Simulation summary

formula	space group	case	method	remark	result
intermetallic Sc3PdGa2	No. 123	-	DFT-PBEsol	-	min. optical phonon freq. at Γ (imag. as negative) 90.10 cm-1
AsBBa2Pd6	No. 166	carbon atom occupying a boron lattice site (CB), 1 in every 4 substituted	DFT-r2SCAN	-	a-axis length 6.012 angstrom; cell parameter along the c axis 18.65 angstrom; doped-site bond distance d_avg, averaged over the 6 nearest neighbours 2.080 angstrom; ΔV_atom/V_atom -0.392 %
intermetallic LaFeSn3 (1 0 0)	No. 107	slab thickness = 4.7 Å	DFT-PBEsol	-	⟨d_NN⟩ 2.719 angstrom; film thickness (nucleus to nucleus) 3.058 angstrom; minimum interatomic distance 2.557 angstrom
L12 Rh3V	-	tungsten atom occupying a vanadium lattice site (W_V), 1 in every 8 substituted	N12	doubtful: it includes the strain energy of another functional's geometry	substitution energy 0.40 eV
FHK2 (10-10)	No. 166	slab thickness = 6.7 Å	mBEEF	-	CBM depth below vacuum 1.49 eV
ScHfRhCo	F-43m	(110) surface, 4.5 Å film	HISS	-	computed E_gap 0.00 eV
intermetallic GdSn2 (0 1 0)	No. 63	slab thickness = 8.1 Å	WC	doubtful: it includes the strain energy of another functional's geometry	surface energy per unit area 1.05 J m-2
MnFe7Pt3Ni3	P4mm	-	WC	doubtful: it includes the strain energy of another functional's geometry	formation energy per atom -0.05 eV/atom